Computed values

We ran PBEsol on matlockite-type BaFCl in P4/nmm and found that its heat of formation is -3.3 eV atom⁻¹. We ran PBE on NbTa₂B₂ in P4/mbm, tetragonal and found that its heat of formation is -0.7 eV atom⁻¹.